DFT results

At the HSE06 on r2SCAN+rVV10 geometries level, Pca2₁ ZrO₂ ((001) film at +3% biaxial strain, uniform polarization reversal with oxygen crossing the cation planes, through Pbcm) shows a theoretical band gap (at the transition state) of 4.8 eV.
At the harmonic transition-state theory on RPBE//rev-vdW-DF2 level, the reaction SiH4* + Cl* → SiH3* + HCl* on Ni-terminated δ-Ni2Si(100) (axes b < a < c) shows a log10 of the forward rate constant in s⁻¹ at 200 °C, per site at unit coverages of 3.0, a log10 of the forward rate constant in s⁻¹ at 300 °C, per site at unit coverages of 4.8, a log10 of the forward rate constant in s⁻¹ at 400 °C, per site at unit coverages of 6.0 and a log10 of the site-normalized backward rate constant in s⁻¹ at unit coverages, 300 °C of 9.0.